SrMgGe2O6 (#146)
functional: HSE06 hybrid DFT
net moment: 0.00 μB per atom

rubidium silanide (RbSiH3) (#11)
functional: r2SCAN+rVV10
volume: 17.6 Å³ per atom

LiSr2GeN2 (P21/m)
functional: r2SCAN+rVV10
volume: 18.1 Å³ per atom

YZrSCl2 (C2/m)
functional: r2SCAN meta-GGA
energy of formation: -1.97 eV per atom

VReO6 (#1)
functional: r2SCAN meta-GGA
volume: 13.0 Å³ per atom

LiWSbO6 (Pbcn)
functional: HSE06 hybrid DFT
calculated least direct gap: 3.85 eV

Li4WO5 (#79)
functional: DD-r2SCANH with spin-orbit coupling
excess of the least direct gap over the band gap by DD-r2SCANH: 0.05 eV

SrAuH (P-6m2)
functional: r2SCAN meta-GGA
density: 7.11 g/cm³
energy above competing phases: 236 meV/atom
cohesive energy: 3.01 eV/atom